Computed values

When PtSnS4 (space group P2/c, monoclinic) is calculated with PBE0, the theoretical bandgap is 2.66 eV.
We ran HISS on BiNiAu5 (space group P4/mmm, tetragonal) and found that its theoretical bandgap is 0.00 eV.
We ran hybrid DFT (HSE06) on Li4SnSiS6 (space group P1) and found that its theoretical bandgap is 3.63 eV.
We ran r2SCAN+SOC on WRuCu (space group I4mm) (on the lattice of NbRuCu) and found that its theoretical bandgap is 0.00 eV.